Calculated properties

Task: estimate the r2SCAN result for one H atom captured in an O vacancy in a-InSnZnO_x (In:Sn:Zn = 4:1:1) (charge +1, with H bonded to In at 1.83 Å, Zn at 2.19 Å, In at 2.21 Å, and 2.49 Å from the nearest O) (remark: a learned potential made the glass; this method's wavenumbers just missed their lab check).
Answer: highest harmonic wavenumber of H 1440 cm-1 and Bader charge of H -0.44 e

Task: estimate the r2SCAN result for H interstitial in an amorphous Sn-Zn mixed oxide (Sn:Zn = 2:1 by moles of metal) (Sn–H configuration (1.69 Å), 2.31 Å between H and the closest O, charge state q = -1) (remark: a learned potential made the glass; this method's wavenumbers just missed their lab check).
Answer: highest harmonic wavenumber of H 1952 cm-1 and Bader charge of H -0.30 e

Q: What does r2SCAN give for an O vacancy capturing one H in amorphous In-Sn-O (In:Sn = 5:1) (q = -1, H–In = 1.87 and 1.93 Å, nearest O at 2.40 Å from H) (remark: a learned potential made the glass; this method's wavenumbers just missed their lab check)?
A: The highest harmonic wavenumber of H is 1298 cm-1 and the Bader charge of H is -0.46 e.

Q: What does r2SCAN give for an O vacancy capturing one H in amorphous In-Ge-O (In:Ge = 5:1) (In–H configuration (1.76 Å), 2.53 Å between H and the closest O, charge state q = -1) (remark: a learned potential made the glass; this method's wavenumbers just missed their lab check)?
A: The highest harmonic wavenumber of H is 1667 cm-1 and the Bader charge of H is -0.44 e.

Task: estimate the r2SCAN result for H interstitial in amorphous In-Ga-Mg-O (In:Ga:Mg = 1:1:1) (defect charge -1, H bridging In and Ga at 1.92 and 1.94 Å respectively, H to nearest O 2.48 Å) (remark: a learned potential made the glass; this method's wavenumbers just missed their lab check).
Answer: highest harmonic wavenumber of H 1244 cm-1 and Bader charge of H -0.48 e

Q: What does r2SCAN give for an O vacancy holding one H in amorphous Ga-Sn-Zn oxide (Ga:Sn:Zn = 1:2:4) (charge +1, with H bonded to Sn at 1.81 Å, Zn at 1.86 Å, and 2.57 Å from the nearest O) (remark: a learned potential made the glass; this method's wavenumbers just missed their lab check)?
A: The highest harmonic wavenumber of H is 1555 cm-1 and the Bader charge of H is -0.45 e.

Q: What does r2SCAN give for H interstitial in an amorphous Sn-Zn mixed oxide (Sn:Zn = 1:1 by moles of metal) (defect charge -1, H bridging Zn and Sn at 1.72 and 1.92 Å respectively, H to nearest O 2.46 Å) (remark: a learned potential made the glass; this method's wavenumbers just missed their lab check)?
A: The highest harmonic wavenumber of H is 1511 cm-1 and the Bader charge of H is -0.46 e.

Q: What does r2SCAN give for interstitial H in amorphous In-Ta oxide (In:Ta = 5:1) (charge -1, with H bonded to In at 1.72 Å, In at 2.07 Å, In at 2.42 Å, and 2.20 Å from the nearest O) (remark: a learned potential made the glass; this method's wavenumbers just missed their lab check)?
A: The highest harmonic wavenumber of H is 1759 cm-1 and the Bader charge of H is -0.38 e.

Q: What does r2SCAN give for interstitial H in amorphous In-Sn oxide (In:Sn = 1:1) (charge -1, with H bonded to In at 1.83 Å, Sn at 1.87 Å, and 2.38 Å from the nearest O) (remark: a learned potential made the glass; this method's wavenumbers just missed their lab check)?
A: The highest harmonic wavenumber of H is 1719 cm-1 and the Bader charge of H is -0.45 e.

Task: estimate the r2SCAN result for interstitial H in amorphous In-Mg oxide (In:Mg = 5:1) (charge -1, with H bonded to In at 1.95 Å, In at 2.02 Å, and 2.43 Å from the nearest O) (remark: a learned potential made the glass; this method's wavenumbers just missed their lab check).
Answer: highest harmonic wavenumber of H 1270 cm-1 and Bader charge of H -0.48 e

Task: estimate the r2SCAN result for an O vacancy capturing one H in amorphous In-Al-O (In:Al = 2:1) (defect charge +1, H bridging Al and In at 1.77 and 1.77 Å respectively, H to nearest O 2.31 Å) (remark: a learned potential made the glass; this method's wavenumbers just missed their lab check).
Answer: highest harmonic wavenumber of H 1860 cm-1 and Bader charge of H -0.56 e

Task: estimate the r2SCAN result for interstitial H in amorphous In2O3 (in cells of 150 atoms) (q = -1, H–In = 1.81 and 1.92 Å, nearest O at 2.57 Å from H) (remark: a learned potential made the glass; this method's wavenumbers just missed their lab check).
Answer: highest harmonic wavenumber of H 1708 cm-1 and Bader charge of H -0.43 e

Task: estimate the r2SCAN result for H interstitial in amorphous In-Mg-Zn-O (In:Mg:Zn = 3:1:2) (q = -1, H–In = 1.78 and 1.81 Å, nearest O at 2.44 Å from H) (remark: a learned potential made the glass; this method's wavenumbers just missed their lab check).
Answer: highest harmonic wavenumber of H 1936 cm-1 and Bader charge of H -0.44 e